compound	space group	theory	elastic stiffness constant C13 [GPa]	elastic stiffness constant C33 [GPa]	elastic stiffness constant C44 [GPa]	maximum site-projected spin moment [μ_B]	Poisson's ratio from the Hill-averaged bulk and shear moduli	polycrystalline P-wave velocity [km/s]
intermetallic BaEu₄Mg	#123	DFT (PBEsol)	12.99	22.19	17.27	7.303	0.214	2.377